Calculated properties

GGA-PBEsol run on stannite CZGeS finished: volume per atom = 18.2 Å3/atom
rSCAN run on Hf2GaBi3 (space group P-4m2), at a pressure of 3 GPa finished: volume per atom = 23.3 Å3/atom
HISS run on Ga5NAs4 (space group I-4) finished: computed minimum direct band gap = 1.776 eV, hole effective mass (harmonic mean over directions) = 0.231 mₑ, polycrystalline shear modulus in the Voigt-Reuss-Hill approximation = 61.13 GPa, E_VRH = 151.3 GPa, single-crystal elastic constant C11 = 165.6 GPa, single-crystal elastic constant C12 = 54.03 GPa
r²SCAN-L run on TiRhPtAl (space group I-4m2), constrained to the TiCoPtAl lattice (remark: doubtful: the average over energy may be far from the value at the Fermi level itself, and can even change the other way) finished: average DOS within approximately ±0.2 eV of the Fermi level = 0.403 states/eV per atom
WC run on La2S2Se (space group Immm) finished: volume per atom = 32.7 Å3/atom
SevenNet-0 (machine-learned potential) run on ZnPt2In (space group Pmm2) finished: lowest ω_opt(Γ) (< 0 if imaginary) = 53.53 cm⁻¹
r²SCAN run on YSc2InN4 (space group I-4m2), biaxially strained by -0.8% in the (001) plane finished: E_strain = 2.082 meV per atom, average in-plane stress (tensile positive) = -3.086 GPa
AM05 run on TaWGeSi3 (space group P4mm), biaxially strained by -0.8% in the (100) plane finished: computed energy gap = 0.00 eV
HSE run on HgSnSe (space group P3m1) finished: volume per atom = 29.9 Å3/atom
r²SCAN run on TaAsO5 (space group P4/nmm), uniaxially strained by -2.4% along [110] (remark: doubtful: two programs disagree under PBEsol) finished: average nearest-neighbour interatomic distance = 1.714 Å, largest O–ligand distance in the first coordination shell = 2.161 Å
r²SCAN run on TiSi2C3 (space group P3m1) (remark: doubtful) finished: electron effective mass = 0.78 mₑ
RS-DDH run on GdGa3O6 (space group R3), under uniaxial strain of +2.4% in the [0001] direction, other dimensions fixed finished: magnetic moment per atom = 0.70 μ_B/atom